Compound	Space group	Case	Method	Remark	Result
EuGeLi₂S₄	No. 121	at 300 K	r²SCAN	-	κ_lat 2.5 W m-1 K-1; lattice contribution to thermal conductivity in the isotopically pure limit 2.5 W m-1 K-1; lattice contribution to the thermal conductivity with 100 nm grains 1.8 W m-1 K-1; thermal diffusivity due to phonons 1.4 mm²/s; C_V/V 1.79 MJ/(m³ K); heat-capacity-weighted anharmonic phonon linewidth as a percentage of frequency 2.2
Nb₂O₈ZnZr	No. 3	at 300 K	r²SCAN	-	lattice thermal conductivity κ_L of an individual 100 nm crystallite along the a axis 2.8 W m-1 K-1; lattice thermal conductivity along the b axis within a single 100 nm grain 1.7 W m-1 K-1; intragranular κ_lat along the c axis (grain size 100 nm) 3.6 W m-1 K-1
AlAs₃Sr₃	No. 64	-	HSE06+SOC	-	intrinsic S_aa(900 K) -442 uV/K; thermopower S (undoped, b direction, 900 K) -404 uV/K; Seebeck coefficient S_c of the undoped material at 900 K -401 uV/K
Ca₂F₆Pd	No. 64	holes	HSE06+SOC	The holes are so heavy that they may hop rather than move in bands, which the calculation assumes	thermopower S with 1e+18 carriers/cm³ at 900 K 828 uV/K; thermopower S with 1e+19 carriers/cm³ at 900 K 629 uV/K; thermopower S with 1e+20 carriers/cm³ at 900 K 430 uV/K; thermopower S with 1e+21 carriers/cm³ at 900 K 227 uV/K